DFT results

AlN, Ru incorporated on the Al sublattice, charge 0, spin 1/2, about C1 symmetry, nucleus: Al with 4 N at 1.88 to 1.89 Å, 3.15 Å from the atom with the most spin | r²SCAN on HSE06 geometries | aluminum-27 nuclear quadrupole coupling eQV_zz/h: -1.70 MHz | Voronoi spin population of the atom: 0.008 electrons